Calculated properties

DFT-HSE06 predicts that monoclinic In₅Ga (No. 12) has a formation energy from the elements of 0.02 eV per atom.

WC predicts that orthorhombic BaNb₂O₆ (No. 55) (remark: doubtful: it includes the strain energy of another functional's geometry) has a formation energy from the elements of -3.03 eV per atom.